DFT results

bare Ge(100), with buckled dimers (p(2×2)), surface Ge atom (bonded to 3 Ge, and to N of the adsorbate; 0.4 Å below the adsorbate-free surface's top heavy atom; one of 3 alike) beside reacted Sn(NMe2)4 (split into C6H18N3Sn (on Ge) and C2H6N (on Ge)), coverage 0.78 per nm² by r2SCAN ΔSCF on r2SCAN+rVV10 geometries (remark: its lab check passed, but had no case like this; a 3p hole stands in for the 3d one; other products may be lower) → E_B(Ge 3d5/2) (adsorbate-free surface E_vac = 0, calibrated to one experimental line) 34.13 eV, Ge 3d5/2 CLS relative to the substrate component 0.33 eV, Ge 3d5/2 core-level shift excluding final-state screening, relative to the same line of the substrate 0.14 eV, relaxation contribution to the Ge 3d5/2 chemical shift with respect to the substrate peak 0.19 eV